DFT results

PET-MAD-S 1.6 (machine-learned potential) predicts that TiAuAl intermetallic (No. 107) (remark: without LO-TO splitting) has a highest zone-center phonon frequency of 285 cm⁻¹.
DFT-PBEsol predicts that the (10-10) surface of Ti5Co (P63/mmc) (14.1 Å film) has a density of states within about 0.2 eV of the Fermi level of 1.203 states/eV per atom.
DFT-PBEsol predicts that IrRh2Co5 intermetallic (No. 20) has a net magnetic moment of 1.0 μB per atom.
DFT-HSE06 gives Ta5Nb2Ni6 intermetallic (No. 166) a computed band gap of 0.0 eV.
B3PW91 gives a Cl_i^0 center in cesium cadmium vanadium chloride (CsCdVCl6) (No. 149) (27-atom supercell) (remark: doubtful) a computed widest gap near the Fermi level of 1.878 eV.
MACE-MPA-0 (machine-learned potential) gives a U_Bi^0 center in uranium bismuth telluride (UBiTe) (No. 129) (24-atom supercell, referenced to the pure elements) a formation energy of 1.3 eV.
PBEsol+DMFT predicts that MnFe2Pt2Ni5 (P4/mmm) has a largest lasting moment of a d shell in the paramagnet of 3.331 μB and a largest instantaneous moment of a d shell of 3.534 μB.
r2SCAN+rVV10 gives the (110) facet of barium strontium chromium fluoride (BaSr2CrF8) (No. 2) (3.5-Å-thick slab) a net magnetic moment of 0.3 μB per atom.